Relaxed structures from a DFT study of a Ge dangling bond (backed by three Ge) near the interface of GeO2 on Ge(111)

They can include metastable forms and reference structures, such as a clean host or a free molecule. Learned potentials proposed many of the starting structures, and made any amorphous part.

A reaction's end (Ge119H5O64, net moment 1 μB), relaxed in HSE06:
188
Lattice="12.0419 0 0 -2.007 10.4286 0 0.332 0.7601 27.855" pbc="T T T"
Ge 0.658 7.515 0.419
Ge 4.215 0.264 0.82
Ge 6.223 3.717 0.829
Ge 4.189 7.19 0.919
Ge 11.9 0.332 0.977
Ge 2.128 3.622 0.952
Ge 10.123 3.759 1.125
Ge 8.132 0.208 1.195
Ge 8.274 7.315 1.196
Ge 0.017 9.617 1.486
Ge 2.163 6.005 1.64
Ge 4.204 2.57 1.667
Ge 6.208 6.055 1.65
Ge 0.092 2.592 1.833
Ge 8.121 2.561 1.85
Ge 4.082 9.457 1.807
Ge 10.196 6.046 1.948
Ge 8.101 9.544 2.07
Ge 0.079 9.524 4.048
Ge 4.149 2.548 4.146
Ge 2.098 6.027 4.115
Ge 6.142 6.021 4.135
Ge 4.111 9.505 4.246
Ge 0.112 2.564 4.268
Ge 8.116 2.581 4.286
Ge 10.151 6.023 4.366
Ge 8.134 9.515 4.455
Ge 4.108 4.876 4.949
Ge 2.127 1.383 4.988
Ge 2.065 8.347 4.967
Ge 6.112 1.395 5.056
Ge 10.129 1.44 5.106
Ge 0.14 4.873 5.078
Ge 8.088 4.89 5.101
Ge 6.089 8.306 5.073
Ge 10.178 8.359 5.106
Ge 4.104 4.869 7.416
Ge 2.124 1.389 7.469
Ge 6.124 1.407 7.501
Ge 10.13 1.433 7.535
Ge 0.137 4.863 7.518
Ge 2.084 8.341 7.453
Ge 6.095 8.318 7.52
Ge 8.094 4.892 7.551
Ge 10.156 8.354 7.562
Ge 4.122 0.233 8.284
Ge 0.093 0.262 8.315
Ge 2.139 3.704 8.327
Ge 6.064 3.724 8.324
Ge 10.127 3.758 8.31
Ge 0.111 7.167 8.338
Ge 4.074 7.155 8.302
Ge 6.118 10.652 8.291
Ge 8.105 7.205 8.375
Ge 10.113 3.767 10.744
Ge 2.142 10.663 10.733
Ge 6.131 10.654 10.734
Ge 2.149 3.718 10.805
Ge 6.045 3.719 10.783
Ge 4.087 7.138 10.768
Ge 0.109 7.153 10.78
Ge 10.123 10.703 10.763
Ge 8.084 7.197 10.851
Ge 8.082 2.569 11.447
Ge 0.109 9.506 11.431
Ge 0.083 2.621 11.526
Ge 4.132 9.459 11.52
Ge 10.112 6.062 11.633
Ge 8.123 9.534 11.641
Ge 4.096 2.495 11.714
Ge 2.096 6.024 11.705
Ge 6.057 6.005 11.702
Ge 8.082 2.597 13.85
Ge 0.111 9.48 13.823
Ge 0.078 2.653 13.957
Ge 4.183 9.433 13.955
Ge 10.073 6.046 14.093
Ge 8.137 9.544 14.124
Ge 4.082 2.42 14.237
Ge 6.027 5.934 14.21
Ge 2.042 6.064 14.209
Ge 1.921 1.284 14.736
Ge 10.08 1.524 14.661
Ge 6.232 1.282 14.76
Ge 8.094 4.818 14.817
Ge 10.202 8.398 14.771
Ge 2.106 8.482 14.788
Ge 6.163 8.291 14.89
Ge 3.948 4.729 15.039
Ge -0.001 4.909 14.953
O 9.926 2.124 16.337
H 8.252 4.65 16.324
O 6.816 0.756 16.367
O 1.282 1.053 16.394
O 10.624 8.586 16.509
O 2.072 9.035 16.505
O 6.443 8.291 16.666
O 3.735 4.321 16.761
O 3.996 7.207 17.299
Ge -1.292 10.114 17.332
Ge 0.215 5.278 17.396
O 1.323 6.622 17.454
O 6.27 5.626 17.697
Ge 5.647 7.253 17.818
Ge 2.448 7.876 17.761
Ge 10.171 1.477 17.919
O 9.125 10.453 17.886
Ge 6.981 1.278 18.005
O 6.329 2.891 18.028
Ge 2.911 3.867 18.209
O 1.181 4.011 18.156
O 10.891 5.84 18.329
O 3.219 2.182 18.527
O 8.604 1.189 18.617
O -0.136 10.001 18.631
O 11.031 2.703 18.804
Ge 6.813 4.373 18.779
O 8.541 4.425 18.9
O 4.079 10.579 18.946
O 8.576 7.23 19.293
Ge 9.539 5.771 19.399
O 2.464 8.395 19.413
Ge 2.455 0.964 19.522
O 3.527 4.864 19.517
O 5.826 7.798 19.457
Ge 3.078 9.859 20.146
Ge 7.354 7.959 20.305
Ge 11.763 2.55 20.381
O 6.167 4.394 20.399
O 7.659 9.66 20.38
O 1.111 1.522 20.457
O 1.72 10.855 20.576
Ge 4.513 4.607 20.921
O 0.258 4.066 21.015
O 9.955 5.609 21.068
O 10.453 1.904 21.333
O 3.987 9.567 21.586
Ge 7.883 10.737 21.72
O 0.443 6.73 21.755
O 7.22 7.143 21.847
O 3.955 3.245 21.854
Ge -0.593 5.305 21.915
O 4.542 6.013 21.936
O 0.226 9.512 22.633
O 9.203 9.993 22.59
O 6.394 10.863 22.6
Ge 5.884 6.651 22.855
Ge 0.791 7.897 22.982
Ge 3.866 9.012 23.231
H 11.159 4.913 23.341
O 2.069 1.822 23.375
O 2.48 7.963 23.358
H 8.567 0.692 23.516
Ge 3.382 2.962 23.465
O 5.244 8.046 23.672
O 6.385 5.442 24.046
Ge 0.023 10.618 23.97
O 2.76 4.426 24.182
Ge 9.147 9.79 24.296
O -0.159 7.472 24.394
O 3.941 10.302 24.411
O 4.645 2.383 24.531
O 8.746 8.128 24.54
O -1.372 10.292 24.934
O 7.947 10.867 24.956
O 1.26 10.379 25.177
Ge 4.777 0.807 25.299
O 9.789 3.065 25.795
O -0.237 4.977 25.773
Ge 2.915 5.041 25.798
Ge 6.154 5.505 25.787
Ge 0.319 6.623 25.818
O 9.199 5.786 25.922
O 2.05 6.543 25.912
Ge 8.475 7.35 26.055
O 4.491 5.582 26.238
O 6.779 7.048 26.322
Ge 10.054 1.443 26.374
Ge 10.281 4.558 26.564
O 6.793 4.298 26.892
O 5.141 1.028 26.972
O 2.385 3.959 27.054
O 11.606 1.37 27.175
H 1.972 8.835 27.226
O 8.681 0.895 27.286
O -0.247 7.419 27.267
H 4.476 8.103 27.257
O 8.932 8.435 27.321
